ferroelectric Pca2_1 ZrO$_{2}$(001) film sandwiched between W-terminated WN(0001) electrodes under short-circuit conditions, 8 cation layers, mismatch taken up by straining the NiAs-type WN, abrupt interfaces, no domain walls, P = 0 taken at cubic fluorite; TASK on r2SCAN+rVV10 geometries (remark: the same calculation in HSE06 missed its lab check; the electrode is strained by up to 6.8%); Φ$_{n}$ (P pointing away from the interface) 2.30 eV; electron Schottky barrier height with polarization pointing toward the interface 2.29 eV; Schottky barrier for holes Φ$_{Bp}$ (P away from the contact) 2.84 eV; hole SBH at the interface on the head side of the polarization vector 2.85 eV
reaction RuI(CO)(g) + e⁻ → Ru(CO)⁺(g) + I(g) + 2e⁻; ωB97M-V//ωB97X-D3(BJ) (remark: not checked against measurements; a ground state's spin is unsure); thermodynamic energy threshold E$_{thr}$ at 0 K 9.78 eV